| Compound | Symmetry | Method | Result |
|---|---|---|---|
| GdBiO2S | P3m1 | r2SCAN meta-GGA | nearest-neighbour bond length d(Gd–O) 2.31 Å; nearest-neighbour bond length d(Bi–O) 2.34 Å; nearest-neighbour bond length d(Gd–S) 2.90 Å |
| Ti₄N₃ | C2/m | r2SCAN meta-GGA | nearest-neighbour bond length d(Ti–N) 2.04 Å |